Calculated properties

When triclinic AuSn2SiAs3 [P1, no. 1] is calculated with r²SCAN+rVV10, the energy above the lowest-energy combination of other phases is 46 meV/atom and the electronic density of states at the Fermi level N(E_F) is 0.21 per eV per atom.

We ran r2SCAN on orthorhombic FeIn2Si [Cmcm, no. 63] and found that its magnetic moment per atom is 0.00 Bohr magnetons per atom.

When triclinic Ti2VTeSe4 [P-1, no. 2] is calculated with r²SCAN+rVV10, the cell volume per atom is 22.2 Å³/atom.

When chalcopyrite zinc germanium nitride is calculated with r2SCAN, the magnetic moment per atom is 0.00 Bohr magnetons per atom.